| Crystal | System | Theory | Remark | Log10 of the rate constant in cm³ molecule⁻¹ s⁻¹ (100 °C, high-pressure limit) | Log10 of the rate constant in cm³ molecule⁻¹ s⁻¹ (200 °C, high-pressure limit) | Log10 of the rate constant in cm³ molecule⁻¹ s⁻¹ (300 °C, high-pressure limit) | Log10 of the rate constant in cm³ molecule⁻¹ s⁻¹ (400 °C, high-pressure limit) |
|---|---|---|---|---|---|---|---|
| gas-phase reaction HfCp2Cl2 + cyclo[NHSiH2NHSiH2] → Hf(NHSiH2NHSiH2(cyclo[CHCHCHCHCH]))CpCl2 | second reactant: a molecular model of a silazane ring of two Si; surface modeled: silicon nitride | transition-state theory with Eckart tunneling on PW6B95-D3(BJ)//ωB97X-D3(BJ) | not checked against measurements; a structure keeps a stray imaginary mode | -30.0 | -27.0 | -25.1 | -23.7 |
| gas-phase reaction SiCl3(CH2CH2CH3) + Si(O)(OSiH3)3 → SiCl3(CH2CH2CH2) + Si(OH)(OSiH3)3 | second reactant: a molecular model of a non-bridging oxygen, which is an Si-O radical; surface modeled: silica | transition-state theory with Eckart tunneling on PW6B95-D3(BJ)//ωB97X-D3(BJ) | not checked against measurements; overstated, as the saddle lies below the reactants | -13.6 | -14.4 | -15.0 | -15.3 |
| gas-phase abstraction MoO2(acac)2 + H → MoO2(CH3C(O)CHC(CH2)O)(acac) + H2 | acac: acetylacetonate | transition-state theory with Eckart tunneling on PBE0-D3(BJ)//ωB97X-D3(BJ) | not checked against measurements | -12.9 | -12.5 | -12.2 | -11.9 |
| the gas-phase reaction Hf(CH3)2Cp2 + Si(OH)(CH3)(OSiH3)2 → Hf(OSi(CH3)(OSiH3)2)(CH3)Cp2 + CH4 | second reactant: a molecular model of a silanol beside a methyl; surface modeled: a low-k organosilicate | transition-state theory with Eckart tunneling on ωB97M-V//ωB97X-D3(BJ) | not checked against measurements; overstated, as the saddle lies below the reactants | -19.0 | -18.9 | -18.8 | -18.7 |
| gas-phase abstraction Pt(MeCp)(CH3)3 + NH2 → Pt(MeCp)(CH2)(CH3)2 + NH3 | - | transition-state theory with Eckart tunneling on PW6B95-D3(BJ)//ωB97X-D3(BJ) | not checked against measurements | -15.5 | -15.2 | -14.9 | -14.7 |
| gas-phase reaction MoCl5 + B(OH)(OSiH3)2 → Mo(OB(OSiH3)2)Cl4 + HCl | second reactant: a molecular model of boron's hydroxyl; surface modeled: silica | transition-state theory with Eckart tunneling on r²SCAN-D4//ωB97X-D3(BJ) | not checked against measurements | -18.2 | -17.8 | -17.5 | -17.2 |
| vapor-phase ligand metathesis of ScCl3 with SiH2I2 giving ScCl2I and SiH2ClI | - | transition-state theory with Eckart tunneling on PW6B95-D3(BJ)//ωB97X-D3(BJ) | not checked against measurements | -15.9 | -15.7 | -15.6 | -15.5 |
| the gas-phase reaction RuO4 + SiH(OSiH3)3 → RuO2(OSi(OSiH3)3)(OH) | second reactant: a molecular model of a hydride; surface modeled: silica | transition-state theory with Eckart tunneling on PW6B95-D3(BJ)//ωB97X-D3(BJ) | not checked against measurements | -18.0 | -17.2 | -16.6 | -16.2 |
| gas-phase formation of MoO(SiCl3)Cl3 and SiCl4 from MoOCl4 and Si2Cl6 by silylation | - | transition-state theory with Eckart tunneling on r²SCAN-D4//ωB97X-D3(BJ) | not checked against measurements | -42.6 | -36.9 | -33.2 | -30.5 |
| the gas-phase reaction MoOF4 + SiH(OSiH3)3 → MoO(Si(OSiH3)3)F3 + HF | second reactant: a molecular model of a hydride; surface modeled: silica | transition-state theory with Eckart tunneling on ωB97M-V//ωB97X-D3(BJ) | not checked against measurements; another of the model's groups binds in the highest saddle, which may lie too low | -38.6 | -33.7 | -30.5 | -28.1 |
| formation of Ir(CH2CHCH2)(SiH3)2(CO)3 from Ir(CH2CHCH2)(CO)3 and Si2H6 by gas-phase oxidative addition | - | transition-state theory with Eckart tunneling on r²SCAN-D4//ωB97X-D3(BJ) | the same calculation in ωB97M-V missed its lab check on rates; part of the path wasn't followed, so the barrier may be higher; may be far slower at low pressure | -23.6 | -21.7 | -20.4 | -19.5 |
| the gas-phase reaction CH3C(O)OH + SiH(OSiH3)3 → H2 + Si(OSiH3)3(OC(O)(CH3)) | second reactant: a molecular model of a hydride; surface modeled: silica | transition-state theory with Eckart tunneling on r²SCAN-D4//ωB97X-D3(BJ) | not checked against measurements | -24.6 | -22.7 | -21.4 | -20.5 |